InAlP2 (space group P-4m2) in which Si replaces 3.12% of the In atoms (3.4×10²⁰ cm⁻³), ordered alloy, periodic array of neutral dopants, at the undoped r2SCAN lattice
functional: r²SCAN
remark: the same calculation in HSE06 missed its lab check
spin–orbit coupling (SOC) correction to the optical mass for rigid-band filling of the pure host to the same electron density: 2 %

Zn2SnO4 (P4122):Ce_Zn 12.5%, 3.1×10²¹ cm⁻³, periodic array of neutral dopants, site beside 4 O, at the undoped r2SCAN lattice
functional: r²SCAN
remark: the same calculation in HSE06 missed its lab check
spin–orbit coupling (SOC) correction to the optical mass for rigid-band filling of the pure host to the same electron density: 0.0 %

CdTe (F-43m) with N on 3.12% of the Te sites (4.5×10²⁰ cm⁻³), periodic array of neutral dopants, at the undoped r2SCAN+rVV10 lattice
functional: r²SCAN
remark: the same calculation in HSE06 missed its lab check
SOC-induced change in optical effective mass (undoped host, rigid bands, same hole concentration): 8 %

cubic SrTiO3 (Pm-3m) with Sb on 12.5% of the Ti sites (2.1×10²¹ cm⁻³), periodic array of neutral dopants, at the undoped r2SCAN lattice
functional: r²SCAN
remark: the same calculation in HSE06 missed its lab check; forms that distort the whole host were lower
spin–orbit coupling (SOC) correction to the optical mass for rigid-band filling of the pure host to the same electron density: 0.0 %

SiGe:V (F-43m, N_V = 3.7×10²⁰ cm⁻³, 1.56% of Ge sites), ordered alloy, periodic array of neutral dopants, at the undoped r2SCAN lattice
functional: r²SCAN
remark: the same calculation in HSE06 missed its lab check
SOC-induced change in optical effective mass (undoped host, rigid bands, same hole concentration): 14 %

germanium (space group Fd-3m) with a substitutional cadmium concentration of 1.4×10²¹ atoms/cm³ (3.12 at.%), periodic array of neutral dopants, at the undoped r2SCAN lattice, conduction band edge taken at L
functional: r²SCAN
remark: the same calculation in HSE06 missed its lab check
SOC-induced change in optical effective mass (undoped host, rigid bands, same hole concentration): 7 %

AlP:Zn (F-43m, N_Zn = 7.6×10²⁰ cm⁻³, 3.12% of Al sites), periodic array of neutral dopants, at the undoped r2SCAN lattice
functional: r²SCAN
remark: the same calculation in HSE06 missed its lab check
SOC-induced change in optical effective mass (undoped host, rigid bands, same hole concentration): 5 %

Zn2SnO4 (P4122) with In on 3.12% of the Zn sites (7.7×10²⁰ cm⁻³), periodic array of neutral dopants, site beside 6 O, at the undoped r2SCAN lattice, site symmetry 2
functional: r²SCAN
remark: the same calculation in HSE06 missed its lab check; another form is close in energy, and other methods may prefer it
spin–orbit coupling (SOC) correction to the optical mass for rigid-band filling of the pure host to the same electron density: 0.0 %